[PBE0-D3(BJ) on r2SCAN+rVV10 geometries] Si22C22O33H66 model of organosilicate glass (SiCOH) with a methyl-to-silicon ratio of 1, one Ar atom, lowest-energy site in one cell, centered 2.39 Å from the nearest atom of the pristine glass, shortest contact Ar–H 2.73 Å (remark: not checked against measurements; the glass is a bond-switching model): solution energy E_sol (gas-phase reference, negative = bound) = -0.14 eV